1T-hafnium diselenide was studied in r2SCAN+D3(BJ), where its unit-cell edge length a equals 3.743 Å, its lattice parameter c equals 6.200 Å, its mass density equals 7.425 g/cm^3 and its mean nearest-neighbour distance equals 2.662 Å. Experiment gives HfSe2 (P-3m1) a = 3.748, c = 6.159 Å (octahedral coordination) and a density of 7.46 g/cm³. orthorhombic Pt5Cu2Al7 (space group Cmmm) was studied in DFT-r2SCAN, where its unit-cell edge length a equals 4.112 Å, its b lattice parameter equals 28.80 Å, its lattice parameter c equals 3.306 Å, its mass density equals 10.95 g/cm^3 and its mean nearest-neighbour distance equals 2.617 Å. IrAl2 (space group Fm-3m) was studied in DFT-r2SCAN, where its unit-cell edge length a equals 5.851 Å, its mass density equals 8.165 g/cm^3, its mean nearest-neighbour distance equals 2.533 Å, its d_min(Al–first shell) equals 2.533 Å and its maximum distance from Al to its first-shell neighbors equals 2.533 Å. stannite-type Cu2HgSnTe4 was studied in DFT-r2SCAN, where its unit-cell edge length a equals 6.260 Å, its lattice parameter c equals 12.37 Å, its mass density equals 6.557 g/cm^3, its mean nearest-neighbour distance equals 2.644 Å, its d_min(Sn–first shell) equals 2.810 Å and its maximum distance from Sn to its first-shell neighbors equals 2.810 Å. As measured, it has a = 6.162 Å (tetragonal) and a density of 6.7539 g/cm³ (tetragonal, calculated from lattice parameters, X-ray diffraction). Within DFT-r2SCAN, hexagonal ZrCr6Ge6 (space group P6/mmm) (-2.25% [0001] uniaxial strain) is found to have a unit-cell edge length a of 5.036 Å, a lattice parameter c of 8.049 Å, a mass density of 7.883 g/cm^3, a mean nearest-neighbour distance of 2.505 Å, a d_min(Zr–first shell) of 2.772 Å and a maximum distance from Zr to its first-shell neighbors of 3.219 Å. orthorhombic Fe4PtNi (space group Cmmm) ((001) biaxial strain, ε = -1.6%) was studied in DFT-PBEsol, where its unit-cell edge length a equals 3.495 Å, its b lattice parameter equals 11.05 Å, its lattice parameter c equals 3.659 Å, its mass density equals 11.21 g/cm^3, its mean nearest-neighbour distance equals 2.526 Å and its d_min(Ni–first shell) equals 2.530 Å. orthorhombic TiCo6Si5 (space group Cmmm) (3 GPa) was studied in DFT-PBEsol, where its unit-cell edge length a equals 3.987 Å, its b lattice parameter equals 12.05 Å, its lattice parameter c equals 5.287 Å, its mass density equals 7.084 g/cm^3, its mean nearest-neighbour distance equals 2.353 Å and its d_min(Ti–first shell) equals 2.426 Å. Within DFT-r2SCAN, TiPt3Al5 (space group Imm2) (+1% uniaxial strain along [100]) is found to have a unit-cell edge length a of 4.260 Å, a b lattice parameter of 12.46 Å, a lattice parameter c of 5.931 Å, a mass density of 8.099 g/cm^3, a mean nearest-neighbour distance of 2.560 Å and a d_min(Ti–first shell) of 2.564 Å.